Calculated properties

formula & space group & theory & V/N [Å³/atom] \\
\hline
CoGaOsZr & F-43m & PET-OMat-S (machine-learned potential) & 15.1 \\